HSE06 predicts that an aluminum-on-manganese substitution in trigonal MnTe₂ (P3̄m1, #164) (1/9 substitution) has a density of states within about 0.4 eV of the Fermi energy of 0.343 states/eV per atom, a degree of spin polarisation around EF of 56.54 %, a net spin magnetic moment per cell of 24.34 μ_B and a largest single-site spin moment (m_max) of 4.066 μ_B. LDA predicts that neutral hydrogen in an interstitial position in monoclinic CaLaN₄ (C2, #5) (simulation box of 24 atoms) has a density of states within about 0.4 eV of the Fermi energy of 0.415 states/eV per atom.